Computed values

crystal, symmetry, case, functional, remark, result
alpha-cristobalite SiO2 (101) surface carrying 4.9 × 10¹⁴ single silanols/cm², -, "band of the Si-O stretch of OH bonded to Si (mixed with the motion of the slab's own bonds; 3 modes per cell) at the reacting site before the step Hf-O-H* + ZnEt2 → Hf-O-ZnEt* + C2H6 (earlier: HfCl4 binds at O-H and loses Cl as HCl, then H2O replaces the grafted group's Cl with OH, releasing HCl (three times)), 1.6 nm² cell", r2SCAN+rVV10, not checked against measurements, IR band intensity per simulation cell (electric field along the surface normal) 140 km/mol
the reaction HCOOH* → CHOH* + O* on Mo(110) precovered with 1.7 (CH3)3CN per nm², -, 1.75 nm² cell, rev-vdW-DF2, -, "d(O–C) at the transition state for the bond being cleaved 1.93 angstrom; ν‡ (magnitude of the imaginary frequency, fixed slab) 330 1/cm; q_ads(TS), net Bader charge -1.17 e; zero-point energy correction to the forward activation energy -0.05 eV"
sinoite (Si2N2O), -, "V_N-F_O, charge -1, C1 symmetry, atom: the defect's F, with 1 Si as neighbours", RPBE at r2SCAN's lattice, -, "ω_E (stiffest axis, all other atoms clamped) 532 1/cm"
AlN, -, "Zr_Al-Ge_Al, charge -1, spin 1/2, about Cs symmetry, nucleus: Zr with 4 N at 2.01 to 2.28 Å and 1 Ge at 2.60 Å, part of the defect and with the most spin", r2SCAN on HSE06 geometries, -, atomic spin population (Voronoi partitioning) 0.470 electrons
CH3CH(CH3)NCHCH3(ads) → CH3CH(CH3)NCCH3(ads) + H(ads) on Al-terminated NiAl(100), -, -, RPBE//rev-vdW-DF2, -, E_a from the adsorbed reactant 0.42 eV; E_TS − E(gas-phase reactant) -0.69 eV
InGaZnO4, "P2/m, No. 10", "Sn_Ga-Li_Zn, Ga and Zn ordered in rows, charge +1, spin 1/2, about C1 symmetry, nucleus: Zn with 4 O at 1.92 to 1.97 Å, 2.57 Å from the atom with the most spin", hybrid DFT (HSE06), -, quadrupole coupling constant of ⁶⁷Zn -8.21 MHz; η_EFG 0.64; atomic spin population (Voronoi partitioning) 0.006 electrons; PAW-sphere s spin population of the atom -0.004 electrons; p-projected spin magnetization within the atom's PAW sphere -0.005 electrons; N_d↑ − N_d↓ in the atom's PAW sphere 0.015 electrons
bcc Ta, -, "diffusion of Ta-site Re via Ta vacancies, path: the lowest for long-range travel", DFT (r2SCAN), the same calculation in PBEsol missed its lab check, "activation volume for migration (positive when the barrier increases with pressure) 1.0 Å^3; lowest slope of migration energy vs. tensile biaxial strain in the (110) plane among hop orientations -13 meV/%; maximum ∂E_m/∂ε_biax over orientations, (110) plane, tensile strain positive -12 meV/%; strain coefficient of the migration energy under uniaxial tension along [100] -3 meV/%"
Ir, "Fm-3m, No. 225", "random distribution of Cu on the Ir sublattice, 12.0 per 100 lattice sites, atoms at rest, averaged over directions", PBEsol + Kubo-Greenwood, -, residual electrical resistivity 39.6 micro-ohm cm; residual electrical resistivity normalized by defect concentration 3.3 μΩ cm per % of sites
gas-phase dissociative electron attachment e⁻ + Y(OH)(OiPr)2 → Y(OH)(OiPr)⁻ + OiPr, -, -, PBE0-D3(BJ)//ωB97X-D3(BJ), not checked against measurements, reaction threshold energy from thermochemistry at 0 K 3.91 eV
bare W(110), -, "ordered monolayer of the thiol C6HF5S (R-SH → RS* + ½ H2, R = pentafluorophenyl), 3.54 molecules per nm², 2 per cell", r2SCAN+rVV10 on rev-vdW-DF2 geometries, not checked against measurements, bare-surface work function Φ_0 5.01 eV
amorphous HfO2 on amorphous InGaZnO4, -, "O atom (bonded to 1 H at 0.96 Å, 1 Zn at 2.15 Å and 2 In at 2.24 to 2.35 Å; bonded to the added H; 4.9 Å into the amorphous InGaZnO4 from the interface) at a Ga vacancy with added 2 H (charge -1; 4.0 Å into the amorphous InGaZnO4 from the interface) in a stack", HSE06 ΔSCF, atoms' shifts narrowly missed their lab check; one small model of the interface; includes a wider rearrangement of the stack; the passivant doesn't stay bonded at the defect, O 1s XPS peak shift toward higher binding energy from the average position inside the amorphous InGaZnO4 before the defect is introduced 1.74 eV
gaseous V(vinyl)4⁻, -, "triplet, anion of: tetravinylvanadium", r2SCAN-D4//ωB97X-D3(BJ), "the singlet is spin-contaminated, so the true gap is probably about twice this", E(singlet) − E(triplet) 0.55 eV
bare zinc-blende ZnS(110), -, "C atom (bonded to H, N and C; one of 2 alike) of intact adsorbed pyridine, coverage 0.82 per nm²", HSE06 ΔSCF on r2SCAN+rVV10 geometries, "its lab check passed, but had no case like this; less sure, as electrons probably drifted into a level that the hole pulls down", "C 1s binding energy (referenced to the vacuum level of the adsorbate-free surface, calibrated to one measured line) 291.64 eV"
Mo diffusion in the Ru bulk, -, -, RPBE, the same calculation in r2SCAN missed its lab check, migration barrier of the Mo_Ru–V_Ru complex 2.25 eV
ferroelectric orthorhombic (Pca2_1) ZrO2(001) sandwiched between CoAl(110) electrodes under short-circuit conditions, -, "8 cation planes thick, CsCl-type CoAl strained to fit the film, abrupt single-domain model, polarization counted from cubic fluorite", spin-polarized r2SCAN+rVV10 on geometries relaxed without spin, the same calculation in r2SCAN+rVV10 missed its lab check; the electrode is strained by up to 6.5%; sensitive to spin; includes any change in the interface's bonding, change in electron Schottky barrier height on polarization reversal (P away from minus toward the electrode) -1.22 eV
"F-bearing amorphous Al2O3, rearranged", -, "recoil ejection of AlF2 from the surface, kick along the outward normal to the group AlF2 as a whole with ligands that it shared with its neighbours, which has 4 Al-O and 2 F-Al bonds to the surface and whose Al lies 2.99 Å below the highest atom, 1.11 nm² cell at 0 K, one trajectory after a recoil of 22.45 eV", r2SCAN molecular dynamics, a learned potential made the glass, vertical displacement of AlF2 at 6.69 fs 0.54 angstrom; vertical displacement of AlF2 at 13.68 fs 1.06 angstrom; vertical displacement of AlF2 at 20.86 fs 1.54 angstrom; vertical displacement of AlF2 at 29.38 fs 2.07 angstrom; vertical displacement of AlF2 at 37.49 fs 2.54 angstrom; vertical displacement of AlF2 at 47.6 fs 3.07 angstrom
decomposition of the SiH adsorbate to H and Si adatoms on platinum (111), -, -, RPBE//rev-vdW-DF2, -, E_a from the adsorbed reactant 0.83 eV
diffusion of the pair of substitutional Ni and a vacancy on Si sites along the (114)[1-10] symmetric tilt grain boundary in C11b MoSi2, -, -, DFT (r2SCAN), not checked against measurements, "migration barrier along [1-10] 1.85 eV; migration barrier along [22-1] 4.34 eV; minimum migration barrier over directions, relative to the bulk value 1.34 eV"
Si at the Ru(0001)/TiN(001) coincidence interface, -, "one solute atom per 1.01 nm², matched at 16:11 surface cells, rotated by 4.3°, TiN strained by 3.1% and -0.2%", RPBE, "not checked against measurements; an idealized interface, with no sites tried inside the TiN", "ΔE_seg for the most stable segregation site, bulk Ru substitutional reference (negative = attractive) -1.17 eV"
monoclinic ZrO2, -, "Ti_Zr-N_O, charge 0, spin 1/2, on the O site with 3 Zr at a mean 2.09 Å, about C1 symmetry", r2SCAN on HSE06 geometries, this charge is never the stable one, net unpaired spin on all nitrogen atoms combined 0.83 electrons; net unpaired spin on all oxygen atoms combined 0.20 electrons; net unpaired spin on all titanium atoms combined -0.03 electrons; net unpaired spin on all zirconium atoms combined -0.01 electrons
As vacancy near the pseudomorphic In0.5Al0.5As/In0.5Ga0.5As(001) interface, -, "5.1 Å into the In0.5Al0.5As from interface 1, at a site bonded to 2 Al + 2 In", HISS, one site in one model; the same calculation in HSE06 missed its lab check, "effective electron correlation energy, U_eff, of the defect in charge state 0 -0.09 eV"
a-WO3, -, "reaction W-O + NH3 → W-NH2 + H-O of one molecule with one W-O bond, at one 1.93 Å bond picked as typical, with the attacked W bonded to 6 O, and the leaving O to 2 W at an angle of 109° to the bond", transition-state theory on r2SCAN+rVV10, "not checked against measurements; a learned potential made the glass; its cells are open ones, with large voids; the attacked bond doesn't fully break; no tunnelling or back reaction", pre-exponential factor including the ZPE term at 25 °C (log10 of the value in s⁻¹) 15.1; pre-exponential factor including the ZPE term at 400 °C (log10 of the value in s⁻¹) 13.9; pre-exponential factor including the ZPE term at 900 °C (log10 of the value in s⁻¹) 13.5
HfZrO4, "Pc, No. 7", "H_i-La_Hf, polar orthorhombic phase, Hf and Zr in alternate (001) planes, charge -1, spin 1/2, about C1 symmetry, nucleus: Zr with 7 O at 2.03 to 2.30 Å, 3.53 Å from the atom with the most spin", r2SCAN on HSE06 geometries, "hardly checked against measurements for such a metal; this charge is never the stable one; the orbital term is left out, and may be large; the isotropic part lacks core polarization; in a test radical the isotropic part was over 25% off the all-electron value", anisotropic component (A∥ − A_iso)/2 of the ⁹¹Zr hyperfine tensor -0.66 MHz
monolayer BN on a polar monolayer of α-In2Se3-type In2Te3, -, "√3×√3 on 1×1 cells, rotated by 30°, the polar layer strained to fit, the polar layer's dipole towards BN, which lies on its fourfold side", optB86b-vdW, not checked against measurements; sensitive to the choice of valence shells, interlayer BE 16.73 meV/Å²; interlayer gap Δz between the interfacial atomic planes 3.570 angstrom
freestanding 1L h-BN, -, "one impact of a neutral 50 eV Ar atom, incident at 75° from the normal, on a line that passes 1.94 Å from N at the top and 1.56 Å from B at the top, slab at 0 K, at the moment of the greatest force on the projectile", RPBE on r2SCAN geometries, "not checked against measurements; one trajectory, not a mean", potential energy V (zero for the slab at rest with the projectile far away) 3.35 eV
amorphous indium-zinc oxide (5:1 In:Zn), -, "O atom (bonded to 3 In and 1 Zn; 2.87 Å from the defect) at an O vacancy holding one H (charge -1; as H on metal; the missing O was bonded to 3 In; nearest metals In at 1.8 Å, In at 2.1 Å, In at 2.4 Å, In at 3.4 Å and In at 3.6 Å)", LAK on r2SCAN geometries, "such values missed their lab check; a learned potential made the glass; it may ionize in a larger cell; metals trap two of the electrons, and in HSE06 such forms are almost never as stable as charge +1; the sign means little, as η is near 1", NQCC C_Q for ¹⁷O -3.23 MHz
amorphous indium-gallium oxide (1:5 In:Ga), -, "O atom (bonded to 1 In and 3 Ga; 2.75 Å from the defect) at interstitial H (charge -1; as H on metal; nearest metals Ga at 1.5 Å, Ga at 2.7 Å, Ga at 2.8 Å, Ga at 2.9 Å and Ga at 3.1 Å)", DFT (r2SCAN), "not checked against measurements; a learned potential made the glass; usually not the lowest form at this charge; without the cell's charged background, about 0.2 eV higher per unit of positive charge; with the core hole its sign may differ", "initial-state O 1s core-level binding energy shift relative to the O average in the defect-free film 0.66 eV; O 1s binding energy shift in the initial-state approximation, relative to the same atom without the defect -0.15 eV"
amorphous In-Ga-Zn-O (In:Ga:Zn = 3:2:1), -, "O atom (bonded to 1 In and 2 Ga; 3.32 Å from the defect) at interstitial H (charge +1; as a hydroxyl; nearest metals Ga at 2.3 Å, Zn at 2.5 Å, Ga at 2.7 Å, In at 2.7 Å and Ga at 3.0 Å)", DFT (r2SCAN), "not checked against measurements; a learned potential made the glass; without the cell's charged background, about 0.2 eV higher per unit of positive charge; with the core hole its sign may differ", "initial-state O 1s core-level binding energy shift relative to the O average in the defect-free film 0.52 eV; O 1s binding energy shift in the initial-state approximation, relative to the same atom without the defect 0.01 eV"
amorphous indium-gallium oxide (1:1 In:Ga), -, "O atom (bonded to 2 In and 1 Ga; 2.83 Å from the defect) at an O vacancy with one H 2.6 Å away (charge -1; as H on metal; the missing O was bonded to 2 In and 1 Ga; the metals nearest to the vacant site are Ga at 1.6 Å, In at 1.9 Å, In at 2.0 Å, Ga at 3.6 Å and In at 3.7 Å)", DFT (r2SCAN), "not checked against measurements; a learned potential made the glass; metals trap two of the electrons, and in HSE06 such forms are almost never as stable as charge +1; without the cell's charged background, about 0.2 eV higher per unit of positive charge; with the core hole its sign may differ", "initial-state O 1s core-level binding energy shift relative to the O average in the defect-free film -0.28 eV; O 1s binding energy shift in the initial-state approximation, relative to the same atom without the defect -0.11 eV"
amorphous In2O3, -, O atom (of those within 4 Å) whose 1s level changes most at an O vacancy (charge 0), HSE06 on r2SCAN geometries, such values missed their lab check; a learned potential made the glass; most sites may ionize in a larger cell; some sites aren't minima in HSE06; some sites include a lasting rearrangement of the glass, "average absolute ¹⁷O quadrupole coupling constant C_Q for 21 sites 3.69 MHz; ¹⁷O C_Q magnitude (min of 21 sites) 1.47 MHz; largest absolute ¹⁷O quadrupole coupling constant C_Q among 21 sites 6.13 MHz; ¹⁷O C_Q magnitude std. dev. (1σ, 21 sites) 1.42 MHz; average absolute quadrupolar coupling constant C_Q of O-17, 8 sites bonded to 3 In 5.09 MHz; average absolute quadrupolar coupling constant C_Q of O-17, 13 sites bonded to 4 In 2.82 MHz"
Rh, "Fm-3m, No. 225", "under a constant hydrostatic pressure of 4 GPa, in tension along [111], other stresses relaxed, stress and strain counted from the hydrostatic state", DFT (r2SCAN), "run without spin, though a magnetic state lies lower at the highest stress", effective elastic modulus of the slowest sound wave at tensile strain ε = 5% 97.3 GPa; effective elastic modulus of the slowest sound wave at tensile strain ε = 7.5% 75.1 GPa
regular Si-Si bond with added 2 Cl near the interface of SiO2 on Si(001) (model 2), -, 1.9 Å into the Si from interface 1, TASK, one site in one model; shallow levels aren't counted; the defect moves or rebonds away from this site; its depth differs with its charge, "stable defect charge at E_F − E_V = 0, with E_V that of Si 0.00 e; thermodynamically stable charge state for E_F at the Si CBM -1 e"